Simulation summary

- K2SiH6 [P-3m1], (11-20) surface, 5.3 Å film: r²SCAN+D4 electron affinity 1.7 eV